DFT results

crystal & symmetry & theory & result \\
\hline
orthorhombic UNp₂F₁₁ & No. 72 & r²SCAN+U & calculated band gap of the insulating spin channel 6.03 eV \\
monoclinic SrNi₂Sn₂ & No. 12 & r²SCAN & ωp 4.28 eV; Fermi velocity vF (rms) 5.32 ×10⁵ m/s; interconnect figure of merit ρλ 15.4 ×10⁻¹⁶ Ω m²; lowest free-carrier plasma energy 4.07 eV; maximum plasma energy ħω_p 4.42 eV; figure of merit ρλ along the optimal transport axis 13.7 ×10⁻¹⁶ Ω m² \\
orthorhombic KNa₂GaO₃ & No. 62 & r²SCAN & modulus of rigidity 37.4 GPa; Young's modulus 93.7 GPa; Poisson's ratio (μ) 0.25; crystallographic density Dx 3.34 g/cc; bulk modulus (K) 62.5 GPa; elastic anisotropy index Aᵁ 0.07 \\
tetragonal Sr₂IrPd₃As₄ & No. 115 & r²SCAN & g(EF) 0.59 per eV per atom \\
orthorhombic Rh₄IrZn & No. 47 & r²SCAN & resistivity–mean free path product along the worst axis 7.90 ×10⁻¹⁶ Ω m² \\
tetragonal LaCu₄Ga₈ & No. 139 & r²SCAN & volume-specific absorption cross-section σ_abs/V of a small sphere in H₂O (400–700 nm) 10 μm²/μm³; volume-specific absorption cross-section σ_abs/V of a small sphere in H₂O (700–1350 nm) 2.5 μm²/μm³ \\
rhombohedral BaCuGa₂ & No. 166 & r²SCAN & modulus of rigidity 28.9 GPa; Young's modulus 73.1 GPa; Poisson's ratio (μ) 0.27; crystallographic density Dx 5.94 g/cc; bulk modulus (K) 51.9 GPa; elastic anisotropy index Aᵁ 1.2 \\
monoclinic K₂Pu₃Cl₈ & No. 12 & r²SCAN+rVV10 & calculated energy gap 0.10 eV \\